formula	system	method	remark	result
loss of one N atom from adsorbed NH2N to the Ru(10-11) surface, leaving NH2* and N*	-	RPBE//rev-vdW-DF2	not checked against measurements	ΔE_rxn (species adsorbed separately) -1.68 eV
one Ni atom on free-standing monolayer h-BN with a single B vacancy whose 3 rim atoms are replaced by O	where it lands	r²SCAN+rVV10	-	net atomic charge of Ni from Bader analysis 0.05 e; Hirshfeld magnetic moment of Ni 1.83 Bohr magnetons; net magnetic moment (spin) 2 Bohr magnetons; closest Ni–O distance 2.14 Å
unsupported (11-20) slab of corundum-type α-Al2O3 (space group R-3c) containing 3 cation layers	indices defined for lattice constants 4.8, 4.8, 13.0 Å, nothing adsorbed	HSE06 on r²SCAN+rVV10 geometries	not checked against measurements; it may have no barrier to the lower form; only metastable; the k-mesh can miss a band edge	EA (bulk band edge, mean of both faces) 1.47 eV
interstitially incorporated Be in amorphous Si3N4	q = 0, mean over supercells	HSE06 on r²SCAN geometries	not checked against measurements; a learned potential made the glass; the guest binds to a flaw of the glass in some cells; a lower path may be missing	migration barrier over 10 Å from the lowest-energy site 3.20 eV
interstitial H at the Σ7 (321)[-111] symmetric tilt grain boundary in CsCl-type RuAl	1.0 solute atoms per nm²	r²SCAN + Landauer transport	this method missed its lab check on pure metals' clean boundaries; may not be converged	added area-specific resistance vs. the undoped boundary 0.14 fΩ m²; resistance–area product (RA) 1.26 fΩ m²; 1 − T̄ (T̄ = mean electron transmission probability) 63.3 %; Landauer conductance per unit area 0.5021 ×10¹⁵ S/m²
(10-14)-oriented MgCl2 surface	reaction Mg* + 2 Cl* + 2 H2(g) → Mg vacancy + MgH2(g) + 2 HCl(g) at a top Mg atom (originally bonded to 5 Cl), 1.56 nm² surface cell	HSE06-D3(BJ)//r²SCAN+rVV10	r2SCAN+rVV10 missed its lab check on which materials etch	overall energy of reaction per atom etched 7.16 eV
*CH2CCHCH + *O → *CH2CCHC + *OH on Rh(111)	-	rev-vdW-DF2	not checked against measurements	ΔE_rxn (species adsorbed separately) 0.25 eV
Hf-site Ta in free-standing 1T-HfS2 single layer	-	r²SCAN+rVV10	-	charge state with the lowest formation energy at midgap E_F 1 e
one silicon atom incorporated on the aluminum sublattice of NiAl at 4.2 Å below the Al/Ni-terminated (110) face	-	rev-vdW-DF2	-	height of Si relative to the top atomic plane of the clean surface -4.18 Å; Si offset from the lattice site 0.02 Å; Si–Ni NN distance 2.40 Å; Si–Al NN distance 2.89 Å; partial charge on Si from Bader analysis 0.22 e; maximum host-atom displacement 0.10 Å
the gas-phase dissociative ionization e⁻ + InMe3(CO) → InMe3⁺ + CO + 2 e⁻	-	ωB97M-V//ωB97X-D3(BJ)	not checked against measurements	minimum energy thermochemically required for the reaction at 0 K 8.23 eV
the gas-phase dissociative electron attachment e⁻ + SrI2 → SrI⁻ + I	-	CCSD(T)//ωB97X-D3(BJ)	not checked against measurements	minimum energy thermochemically required for the reaction at 0 K 2.24 eV
bare (111) surface of cubic bixbyite In2O3	surface O atom (bonded to 3 In; 0.4 Å below the surface's top heavy atom; one of 3 alike)	r²SCAN ΔSCF on r²SCAN+rVV10 geometries	-	O 1s CEBE (vs. vacuum, calibrated to one measured line) 534.51 eV; ΔE_B(O 1s) relative to the substrate line -0.43 eV; O 1s initial-state shift vs. the substrate line -0.52 eV; final-state (screening) contribution to the O 1s binding energy shift from the substrate line 0.09 eV
reaction [NbO(C2O4)(OH)(H2O)2](aq) ⇌ [NbO(C2O4)(OH)2(H2O)]⁻(aq) + H⁺(aq)	ligand, in any protonation state: oxalate	ωB97M-V/SMD//B3LYP-D4 with no outer waters and a literature proton hydration energy	this method missed its lab check; the method's mean absolute error on like measurements is 4.1 log units	pKa value at 25 °C -4.4; standard reaction Gibbs energy at 25 °C -24.9 kJ mol⁻¹
(-111) face of β-ZrF4	ligand transfer F* + SiHCl(CH3)2 → Cl* + SiHF(CH3)2, which hands Cl to a top Zr atom (originally bonded to 6 F), 1.80 nm² surface cell	transition-state theory on rev-vdW-DF2//r²SCAN+rVV10	r2SCAN+rVV10 missed its lab check on barriers; the barrier may be largely the molecule's release from another site	log10 of the rate in s⁻¹ at which a free site reacts over the barrier with the gas at 1 Torr, 150 °C -5.7; log10 of the rate in s⁻¹ at which a free site reacts over the barrier with the gas at 1 Torr, 250 °C -4.5; log10 of the rate in s⁻¹ at which a free site reacts over the barrier with the gas at 1 Torr, 350 °C -3.7; log10 k (k in s⁻¹) at 150 °C, starting from the adsorbed state 1.0; log10 k (k in s⁻¹) at 250 °C, starting from the adsorbed state 3.1; log10 k (k in s⁻¹) at 350 °C, starting from the adsorbed state 4.6
WOCl2_ads on tungsten (110)	-	rev-vdW-DF2	some starts fell apart, so it may be short-lived	shortest W(adsorbate)–W(surface) bond length 2.49 Å; closest Cl(ads)–W(surf) contact 2.52 Å; closest O(ads)–W(surf) contact 2.10 Å; largest W-Cl bond length inside the adsorbate 2.40 Å; W–O bond length in the adsorbate 1.90 Å
three-pulse thermal ALD process for Al3Ti with Ti(C6H6)2 first, AlI3 second and H2 third on Al-terminated Al3Ti(110)	doses: 10 Pa for 2 s then 100 Pa for 10 s then 100 Pa for 10 s, with 5 s purges	a mean-field microkinetic model on optB88-vdW//rev-vdW-DF2 (worse than guessing on published processes)	this model missed its lab check; the model has no sink for the precursor's carbon, so any that stays limits growth; no growth of Al3Ti, with solid TiC favoured; that may be false, as this functional puts deposition too far uphill; not yet steady; the lack of growth may be false, as a ligand can't leave in the model	net number of Al atoms deposited per unit area per cycle at 200 °C -0.024 atoms/nm²; net number of Ti atoms deposited per unit area per cycle at 200 °C -0.0078 atoms/nm²